Calculated properties

zinc-blende BP (space group F-43m), Na on B's site
functional: HSE
shortest Na–P bond length, q = -2: 2.26 Å
magnitude of the Na displacement from its lattice site for defect charge -2: 0.67 Å

GaP, sodium at the gallium position
functional: DD-RSH-CAM
shortest Na–P bond length, q = 0: 2.57 Å
magnitude of the Na displacement from its lattice site for defect charge 0: 0.42 Å
shortest Na–P bond length, q = -1: 2.52 Å
magnitude of the Na displacement from its lattice site for defect charge -1: 0.38 Å
shortest Na–P bond length, q = -2: 2.47 Å
magnitude of the Na displacement from its lattice site for defect charge -2: 0.07 Å